Calculated properties

Mg5SeS4 (space group R-3m) by r²SCAN => density 3.01 g/cm³, energy above competing phases 11 meV/atom, cohesive energy 3.92 eV/atom
Tl2WCl6 (space group I4/mmm) by r²SCAN => density 5.47 g/cm³, energy above competing phases -32 meV/atom, cohesive energy 3.38 eV/atom
Ni3P (space group I-4) by r²SCAN => density 8.08 g/cm³, energy above competing phases -16 meV/atom, cohesive energy 4.77 eV/atom, states at Fermi level 0.54 per eV per atom; vs measured: density = 7.66 g/cm³ (X-ray)
Sc3Sb2S (space group P-3m1) by r²SCAN => density 5.01 g/cm³, energy above competing phases 63 meV/atom, cohesive energy 4.75 eV/atom, states at Fermi level 0.32 per eV per atom
hexagonal monocalcium aluminate by r²SCAN => density 2.94 g/cm³, energy above competing phases 20 meV/atom, cohesive energy 6.25 eV/atom; vs measured: CaAl2O4 (monoclinic, P21/c): density = 2.98 g/cm³ (298 K)
In4Co2Zr4Sb (space group P2/m) by r²SCAN => density 7.86 g/cm³, energy above competing phases 103 meV/atom, cohesive energy 4.44 eV/atom, states at Fermi level 0.37 per eV per atom
bcc tantalum by r²SCAN => density 16.65 g/cm³, cohesive energy 7.96 eV/atom, states at Fermi level 1.226 per eV per atom; vs measured: density = 16.6 g/cm³ (cubic), cohesive energy = 186.8 kcal/mol (298 K)
SnRb2As2Se6 (space group P-3) by r²SCAN+rVV10 => density 4.56 g/cm³, energy above competing phases -15 meV/atom, cohesive energy 3.15 eV/atom
ScLi5Cl8 (space group Cmmm) by r²SCAN => density 2.19 g/cm³, energy above competing phases 3 meV/atom, cohesive energy 3.77 eV/atom
YCo2GaC (space group Cmcm) by PBEsol => density 7.18 g/cm³, energy above competing phases -16 meV/atom, states at Fermi level 0.59 per eV per atom
ReTaSi (space group Ima2) by r²SCAN => density 14.71 g/cm³, energy above competing phases -38 meV/atom, cohesive energy 7.27 eV/atom, states at Fermi level 0.27 per eV per atom
Tl2BaO2 (space group R-3m) by r²SCAN => density 7.65 g/cm³, energy above competing phases 32 meV/atom, cohesive energy 3.88 eV/atom
Ga2GeS (space group I-42d) by r²SCAN => density 4.59 g/cm³, energy above competing phases 9 meV/atom, cohesive energy 3.50 eV/atom
Zr2NiTe4 (space group Cm) by r²SCAN+rVV10 => density 6.83 g/cm³, energy above competing phases 27 meV/atom, cohesive energy 4.70 eV/atom, states at Fermi level 0.14 per eV per atom
Ir3Ba2O8 (space group P-1) by r²SCAN => density 8.24 g/cm³, cohesive energy 5.27 eV/atom
Al6AuSr (space group P4/mmm) by OFR2 => density 4.59 g/cm³, states at Fermi level 0.23 per eV per atom
Cu4HfMg (space group F-43m) by r²SCAN => density 9.01 g/cm³, energy above competing phases 9 meV/atom, cohesive energy 4.10 eV/atom, states at Fermi level 0.29 per eV per atom
Ga2Ag2Se3S (space group C2) by r²SCAN => density 5.43 g/cm³, energy above competing phases 2 meV/atom, cohesive energy 3.30 eV/atom
Fe2O(SO4)2 (space group C2/m) by r²SCAN+U => density 3.29 g/cm³, energy above competing phases 49 meV/atom
MgKBO3 (space group P2_13) by r²SCAN => density 2.57 g/cm³, energy above competing phases 1 meV/atom, cohesive energy 5.51 eV/atom; vs measured: density = 2.543 g/cm³ (powder, X-ray density, X-ray diffraction)
Nb3Te4 (space group P6_3/m) by r²SCAN => density 7.07 g/cm³, energy above competing phases -41 meV/atom, cohesive energy 4.61 eV/atom, states at Fermi level 0.48 per eV per atom
CdAlAsS (space group R3m) by r²SCAN+rVV10 => density 4.33 g/cm³, cohesive energy 3.54 eV/atom
chalcopyrite CuBSe2 by r²SCAN => density 5.71 g/cm³, energy above competing phases 42 meV/atom, cohesive energy 3.97 eV/atom
Ta3YO9 (space group P2_1/m) by r²SCAN => density 8.01 g/cm³, energy above competing phases 1 meV/atom, cohesive energy 7.43 eV/atom
La4Ba3O9 (space group R3) by r²SCAN => density 5.83 g/cm³, energy above competing phases 55 meV/atom, cohesive energy 6.26 eV/atom
V2Mg4O9 (space group P-3c1) by r²SCAN+U => density 3.83 g/cm³, energy above competing phases 66 meV/atom
Ga2SiS (space group I-42d) by r²SCAN+rVV10 => density 3.89 g/cm³, energy above competing phases 56 meV/atom, cohesive energy 3.82 eV/atom
Ni5Fe4 (space group I4/mmm) by r²SCAN => density 8.60 g/cm³, energy above competing phases 17 meV/atom, cohesive energy 4.75 eV/atom, states at Fermi level 0.61 per eV per atom
HgMg2Te3 (space group Cc) by r²SCAN+rVV10 => density 5.17 g/cm³, energy above competing phases 12 meV/atom, cohesive energy 2.71 eV/atom
alpha-Zn2V2O7 (space group C2/c) by r²SCAN => density 3.95 g/cm³, energy above competing phases -20 meV/atom, cohesive energy 5.15 eV/atom
orthorhombic potassium thiocyanate by r²SCAN => density 1.92 g/cm³, energy above competing phases 34 meV/atom, cohesive energy 4.58 eV/atom; vs measured: density = 1.88 g/cm³ (298 K)
Bi2TlF7 (space group P2_1/c) by r²SCAN+rVV10 => density 7.64 g/cm³, energy above competing phases 59 meV/atom, cohesive energy 3.83 eV/atom